Computed values

inverse perovskite Sr3GeO(100) (Pnma) by r2SCAN+rVV10 => γ_surf 0.75 J/m²
β-NaFeO2-type magnesium silicon nitride by LDA => calculated density 3.21 g cm⁻³, energy relative to the most stable decomposition products -212 meV atom⁻¹ [expt.: density 3140 kg/m³, or 3.14 g/cm³ (ceramic, 300 K)]
trigonal Mg11Al2O2(NH)2(CN2)9Cl2 (P-3m1) by DD-RSH-CAM => calculated electronic band gap from the dielectric-dependent range-separated hybrid DD-RSH-CAM 2.30 eV
orthorhombic Co2CrN3 (Imm2) by r²SCAN => total magnetic moment per atom 0.00 μ_B/atom